Computed values

Within optB88-vdW//rev-vdW-DF2, Rh(C2H4)Cp adsorbed on Rh(100) (remark: the same calculation in rev-vdW-DF2 missed its lab check; a bond is so stretched that an adsorbate may be little more than its pieces; a pose with a barely broken bond is lower; some starts fell apart, so it may be short-lived) is found to have a formation energy (against Rh(s), CH4(g) and H2(g)) of 5.20 eV.

Within r2SCAN+rVV10//rev-vdW-DF2, BH₂(ads) on B-precovered Ir(211) with an B areal density of 3.7 × 10^14 cm⁻² (lateral cell area: 1.09 nm²) (remark: the same calculation in rev-vdW-DF2 missed its lab check on clean surfaces; an adsorbed state may be short-lived) is found to have a formation energy (against BH3(g) and H2(g)) of -2.23 eV and a change in adsorption energy from the clean surface (positive if weaker) of 0.56 eV.